{"compound": "Ge₄SSnTe₄", "space_group": "#160", "method": "PET-MAD-S 1.6 (machine-learned potential)", "bulk modulus [GPa]": 30}